GGA-PBEsol run on ordered Hf0.5Ti0.5Si (space group Pmc21, #26), -2.4% uniaxial strain parallel to [100] finished: d_max from Hf to its first coordination shell = 2.865 Å, mean ε_trans = 0.763 %
GGA-PBE run on HfTi3O8 (space group Immm), -1% uniaxial strain along [010] finished: d_max from Hf to its first coordination shell = 2.083 Å, mean ε_trans = 0.111 %
GGA-PBE run on ordered Hf0.25Zr0.75O2 (space group Amm2, #38), (001) biaxial strain, ε = -1% finished: d_max from Hf to its first coordination shell = 2.057 Å, strain component in the direction normal to (001) = 0.450 %
r²SCAN run on Hf6CN5 (space group C2/m, #12), -0.8% uniaxial strain parallel to [100] finished: d_max from Hf to its first coordination shell = 2.290 Å, mean ε_trans = 0.149 %
r2SCAN+D3(BJ) run on Hf2TiS6 (space group C2/m, #12), (001) biaxial strain, ε = -2% finished: d_max from Hf to its first coordination shell = 2.527 Å, strain component in the direction normal to (001) = 0.850 %
GGA-PBEsol run on PbHf3Se8 (space group Cmmm, #65) finished: d_max from Hf to its first coordination shell = 2.727 Å
LDA run on HfZr2O6 (space group Immm, #71), 5 GPa finished: d_max from Hf to its first coordination shell = 2.153 Å, dilatation ΔV/V = -1.729 %
GGA-PBE run on MgHfSi2O7 (space group C2, #5), (010) biaxial strain, ε = +1.2% finished: d_max from Hf to its first coordination shell = 2.163 Å, strain component in the direction normal to (010) = -1.023 %
GGA-PBE run on Hf5TaN6 (space group Amm2, #38), (001) biaxial strain, ε = -1.6% finished: d_max from Hf to its first coordination shell = 2.293 Å, strain component in the direction normal to (001) = 0.894 %
GGA-PBE run on Hf3ZrO8 (space group Amm2), -0.75% biaxial strain in the (001) plane finished: d_max from Hf to its first coordination shell = 2.058 Å, strain component in the direction normal to (001) = 0.328 %
GGA-PBE run on Hf2Ti2VSi3 (space group Pm, #6), (010) biaxial strain, ε = -1.5% finished: d_max from Hf to its first coordination shell = 2.862 Å, strain component in the direction normal to (010) = 1.647 %
r²SCAN run on Hf3Zr2TiN6 (space group C2/m, #12), +1.2% uniaxial strain parallel to [001] finished: d_max from Hf to its first coordination shell = 2.308 Å, mean ε_trans = -0.316 %
GGA-PBEsol run on ZrHf2NbN4 (space group Cmmm, #65) finished: d_max from Hf to its first coordination shell = 2.242 Å
r2SCAN+D3(BJ) run on ordered Hf0.5Zr0.5Cl4 (space group P2, #3), (001) biaxial strain, ε = +1.5% finished: d_max from Hf to its first coordination shell = 2.637 Å, strain component in the direction normal to (001) = -0.561 %
GGA-PBE run on HfZrSi2 (space group Pmc21), -0.8% biaxial strain in the (010) plane finished: d_max from Hf to its first coordination shell = 2.903 Å, strain component in the direction normal to (010) = 0.420 %
r²SCAN run on HfTaC2 (space group Cm, #8), (001) biaxial strain, ε = -2% finished: d_max from Hf to its first coordination shell = 2.306 Å, strain component in the direction normal to (001) = 1.004 %